compound & case & theory & remark & ¹¹⁵In Fermi contact hyperfine coupling [MHz] & ¹¹⁵In HFCC (smallest-magnitude principal component) [MHz] & A_mid(¹¹⁵In) (hyperfine principal value of intermediate magnitude) [MHz] & ¹¹⁵In HFCC (largest-magnitude principal component) [MHz] \\
\hline
InGaZnO4 in the amorphous state & In atom (neighbours O at 2.06, 2.22, 2.31 and 2.41 Å; H at 1.88 Å; nearest metal Ga at 3.28 Å; 1.77 Å from the defect) at an O vacancy with one H 2.9 Å away (charge 0; as H on metal; the missing O was bonded to 3 In and 1 Ga; the metals nearest to the vacant site are In at 1.8 Å, In at 2.2 Å, Ga at 2.2 Å, In at 3.4 Å and In at 3.6 Å) & HSE06 on r2SCAN geometries & not checked against measurements; a learned potential made the glass; it may ionize in a larger cell; this method's Ga and In couplings were 30 to 70% too small in two measured radicals; the isotropic part lacks core polarization; this form is never the stable one in HSE06 & 1506 & 1450 & 1452 & 1617 \\
amorphous In-Ga oxide (In:Ga = 3:1) & In atom (neighbours O at 2.10, 2.15, 2.16, 2.19, 2.36 and 2.36 Å; nearest metal In at 3.12 Å; 4.72 Å from the defect) at an O vacancy with one H 3.2 Å away (charge 0; as H on metal; the missing O was bonded to 4 In; the metals nearest to the vacant site are In at 1.9 Å, In at 2.0 Å, In at 2.4 Å, In at 3.8 Å and In at 3.8 Å) & HSE06 on r2SCAN geometries & not checked against measurements; a learned potential made the glass; it may ionize in a larger cell; this method's Ga and In couplings were 30 to 70% too small in two measured radicals; the isotropic part lacks core polarization; this form is never the stable one in HSE06 & 144 & 141 & 141 & 148 \\